Computed values

compound  space group  case  functional  remark  work function Φ [eV]
tetragonal CaRhAsF  P4/nmm  (100) surface plane, 10.0 Å film  DFT-HSE06  doubtful  3.66